Simulation summary

At the r2SCAN + spin-orbit coupling level, electrons in the conduction band of AgCaSeF (#129) shows a Seebeck coefficient at 600 K (doping 1e+18 per cm³) of -436 μV/K, a Seebeck coefficient at 600 K (doping 1e+19 per cm³) of -244 μV/K and a Seebeck coefficient at 600 K (doping 1e+20 per cm³) of -90 μV/K.